Ba2SrGa2 (space group P-3m1) by HISS+SOC -> DOS within ~0.2 eV of EF 0.448 states/eV per atom
ScGaAl (space group P-6m2) by LDA -> DOS within ~0.2 eV of EF 0.369 states/eV per atom, mean magnitude of the group velocity on the Fermi surface 5.532 10⁵ m/s
InB4P3As2 (space group R3m), at 1.5 GPa by HSE06 -> DOS within ~0.2 eV of EF 0.133 states/eV per atom
HfPd2Si2 (space group I4/mmm) by PBEsol -> DOS within ~0.2 eV of EF 0.497 states/eV per atom
NbSiBi (space group P4/nmm) by PBEsol+SOC -> DOS within ~0.2 eV of EF 0.297 states/eV per atom
IrPtCu2Al4 (space group Cmm2) by HSE06 -> DOS within ~0.2 eV of EF 0.225 states/eV per atom
Ti2Mg (space group Cmcm), on the lattice of Ti2In by r²SCAN+SOC -> DOS within ~0.2 eV of EF 1.246 states/eV per atom
ZrGaAl (space group Pmma) by HISS -> DOS within ~0.2 eV of EF 0.229 states/eV per atom
BaCdAg2Zn (space group F222) by LDA -> DOS within ~0.2 eV of EF 0.491 states/eV per atom
AuSn2 (space group Pnnm), +3% biaxial strain in the (010) plane by HSE06 -> DOS within ~0.2 eV of EF 0.321 states/eV per atom, strain energy 14.66 meV per atom, mean in-plane stress (negative in compression) 2.742 GPa
Nb2WB6 (space group R-3m) by PBEsol -> DOS within ~0.2 eV of EF 0.407 states/eV per atom
MgNi2Al (space group P4/mmm), +1.5% uniaxial strain along [110] by LDA -> DOS within ~0.2 eV of EF 0.525 states/eV per atom, mean magnitude of the group velocity on the Fermi surface 5.026 10⁵ m/s, strain energy 0.725 meV per atom, uniaxial stress (tension positive) 1.881 GPa
ScZr4Al (space group Cmmm) by PBEsol -> DOS within ~0.2 eV of EF 1.302 states/eV per atom, Voigt–Reuss–Hill shear modulus 29.61 GPa, Young's modulus E in the Hill approximation 80.11 GPa, νH 0.353, longitudinal wave velocity of the polycrystalline aggregate 4.769 km/s, isotropic aggregate VS 2.275 km/s
Sc2PdRh (space group P4/mmm) by WC -> DOS within ~0.2 eV of EF 0.575 states/eV per atom, mean magnitude of the group velocity on the Fermi surface 5.186 10⁵ m/s
HfCoNiSi3 (space group R3m) by HSE06 -> DOS within ~0.2 eV of EF 0.257 states/eV per atom, Voigt–Reuss–Hill shear modulus 66.95 GPa, Young's modulus E in the Hill approximation 177.7 GPa, elastic tensor component C11 274.2 GPa, elastic tensor component C12 112.3 GPa, elastic tensor component C13 124.5 GPa
YTiN2 (space group R-3m) by PBEsol -> DOS within ~0.2 eV of EF 0.311 states/eV per atom, mean magnitude of the group velocity on the Fermi surface 6.074 10⁵ m/s, Voigt–Reuss–Hill shear modulus 158.1 GPa, Young's modulus E in the Hill approximation 384.2 GPa, elastic tensor component C11 406.4 GPa, elastic tensor component C12 113.8 GPa